DFT results

## tetragonal Sc₂As (No. 129)
DFT (PBE) results
ΔHf: -0.98 eV/atom

## orthorhombic Mg₃WN₄ (No. 42)
HSE06 hybrid DFT results
ΔHf: -0.76 eV/atom

## monoclinic Sb₆O₁₃ (No. 8), treated as non-magnetic
r2SCAN meta-GGA results
ΔHf: -1.44 eV/atom
experiment: Sb6O13 (Fd-3m): formation enthalpy -2806.8 kJ/mol (298 K)

## CuVF6 (P-1)
r²SCAN+U results
ΔHf: -2.58 eV/atom